Simulation summary

high-temperature hexagonal CsCuCl₃
functional: PBEsol+D3(BJ)
net magnetization: 0.20 Bohr magnetons per atom

Ti₄CrAlN₂ (P-6m2), -0.5% uniaxial strain along [0001]
functional: r2SCAN
net magnetization: 0.35 Bohr magnetons per atom

CrTaN₂ (P4/mmm)
functional: AM05
net magnetization: 0.57 Bohr magnetons per atom

Co₄Cu₃Al₇ (P3m1), +1.6% uniaxial strain along [11-20], other dimensions held
functional: PBE
net magnetization: 0.23 Bohr magnetons per atom

NiO (P4/nmm), on the lattice of SnO
functional: rev-vdW-DF2
net magnetization: 0.55 Bohr magnetons per atom

Ca₂TiVO₆ (P4/mmm)
functional: r2SCAN
net magnetization: 0.10 Bohr magnetons per atom

Fe₄CoNi (Pm)
functional: PBEsol
net magnetization: 2.04 Bohr magnetons per atom

LaMn2Si2 (I4/mmm)
functional: r2SCAN
net magnetization: 0.86 Bohr magnetons per atom
observed: saturation moment per atom = 0.616 μB (ThCr2Si2 type, powder, 4.2 K, at 20 kOe, Faraday method)

SrFeNO₂ (P4/mmm), +1% biaxial strain in the (001) plane
functional: PBE
net magnetization: 0.42 Bohr magnetons per atom

SmSbTe (P4/nmm)
functional: SCAN
net magnetization: 1.76 Bohr magnetons per atom

LiVSe₂ (R-3m)
functional: PBEsol
net magnetization: 0.50 Bohr magnetons per atom

L12 PtNi₃
functional: WC
net magnetization: 0.60 Bohr magnetons per atom
observed: saturation moment per atom = 0.415 μB (Cu3Au type, 0 K, ordered state)